Simulation summary

ordered Hf0.2Ti0.8N (#139); GFN1-xTB (tight binding); volume 9 Å³ per atom
Co5MgV4 (#123); r2SCAN; reflectance at 589 nm 56.21 %